DFT results

| Compound | Symmetry | System | Functional | Remark | Result |
|---|---|---|---|---|---|
| Ta2Ba3O7 | I4/mmm, no. 139 | neutral oxygen vacancy (site 3 of 3), 24-atom simulation cell | TM | - | density of states within about 0.4 eV of the Fermi energy 0.367 states/eV per atom |
| YbCsS2 | P6_3/mmc, no. 194 | phosphorus on the sulfur site, 1 of 16 replaced | r2SCAN meta-GGA | doubtful | density of states within about 0.4 eV of the Fermi energy 2.569 states/eV per atom |
| SnPdF6 | P-31c, no. 163 | indium on the palladium site, 1 of 6 replaced | r2SCAN meta-GGA | - | density of states within about 0.4 eV of the Fermi energy 0.498 states/eV per atom |
| IrMo3 | Pm-3n, no. 223 | bismuth on the molybdenum site, 1 of 24 replaced | DFT-LDA | - | density of states within about 0.4 eV of the Fermi energy 1.048 states/eV per atom |
| Rh4NiFe15Ta4 | R3m, no. 160 | - | HSE06 hybrid DFT | - | density of states within about 0.4 eV of the Fermi energy 0.549 states/eV per atom; spin polarization near EF -36.35 %; largest on-site spin moment 2.935 μ_B |
| Ir7Cr | Fm-3m, no. 225 | gold on the iridium site (next to 12 Ir), 1 of 28 replaced | DFT (PBEsol) | - | density of states within about 0.4 eV of the Fermi energy 0.853 states/eV per atom; spin polarization near EF 13.71 %; largest on-site spin moment 1.822 μ_B |
| SnSi3 | C2/m | neutral Sn vacancy, 32-atom cell | DFT (PBEsol) | - | density of states within about 0.4 eV of the Fermi energy 0.182 states/eV per atom |
| Cu3Au-type Ir3V | - | hafnium on the vanadium site, 1 of 8 replaced | HSE06 hybrid DFT | - | density of states within about 0.4 eV of the Fermi energy 0.328 states/eV per atom |